Computed values

formula	symmetry	system	functional	density of states within about 0.4 eV of the Fermi energy [states/eV per atom]
Sc$_5$Si$_2$Bi	Fmmm, No. 69	-	MS-PBEl	1.063
Sn$_5$Ge$_8$Si	Cm, No. 8	neutral Ge vacancy (site 6 of 8), cell size N$_{atoms}$ = 42	BEEF-vdW	0.189